formula  system  functional  remark  Br-Ti separation at the saddle point (bond formed in the reaction) [Å]  B-O separation at the saddle point (bond formed in the reaction) [Å]  interatomic B-Br distance in the activated complex (bond cleaved by the reaction) [Å]  lower bound for the TS imaginary mode (magnitude) [1/cm]
clean rutile TiO2(110) surface  ligand transfer O* + BBr3 → O-BBr2* + Br*, which hands Br to a top Ti atom (originally bonded to 5 O), in-plane supercell area: 1.15 nm2  r2SCAN+rVV10  sensitive to the slab's thickness  2.90  2.30  1.99  173